First-principles data

We ran rev-vdW-DF2 on Ni(dmap)2 adsorbed on Ni-terminated δ-Ni2Si(100) (axes b < a < c) precovered with 5.1 I per nm² (1.57 nm² cell, dmap: 1-dimethylamino-2-propoxide) and found that its r(C–C) within the adsorbate is 1.52 angstrom, its Ni–O bond length in the adsorbate is 1.81 angstrom, its C–O bond length in the adsorbate is 1.42 angstrom, its Ni–N bond length in the adsorbate is 1.94 angstrom and its maximum C-N bond length within the adsorbate is 1.50 angstrom. We ran rev-vdW-DF2 on CH3CH2CH3 on Rh(211) and found that its r(C–C) within the adsorbate is 1.53 angstrom. When CH3CH(CH3)CH3 on Ru(10-15) is calculated with rev-vdW-DF2, the r(C–C) within the adsorbate is 1.53 angstrom. When CH3N(CH2)CH2CH2N(CH3)CH3 adsorbed on Al/Co-terminated CoAl(110) is calculated with rev-vdW-DF2, the r(C–C) within the adsorbate is 1.53 angstrom.